First-principles data

## AuAgBa2As2 [P-6m2, no. 187]
r2SCAN+rVV10 results
bulk modulus: 57 GPa

## Cu3FeTi8 [P4/mmm, no. 123]
r2SCAN results
colour CIELAB (L*): 82
colour CIELAB (a*): -2
colour CIELAB (b*): 5
colour CIELAB (C*): 6

## C8H7BrO [Cc, no. 9]
r2SCAN+rVV10 results
bulk over shear modulus: 2.64
longitudinal sound speed: 3.14 km/s
transverse sound speed: 1.58 km/s
mean sound speed: 1.77 km/s
Debye temperature: 240 K
minimum lattice thermal conductivity: 0.73 W/(m K)

## Ag3Ca3SiP2 [P-62m, no. 189]
r2SCAN results
mean Bader basin volume (Ca): 13.3 Å³
mean Bader basin volume (Ag): 21.2 Å³
mean Bader basin volume (Si): 21.7 Å³
mean Bader basin volume (P): 27.4 Å³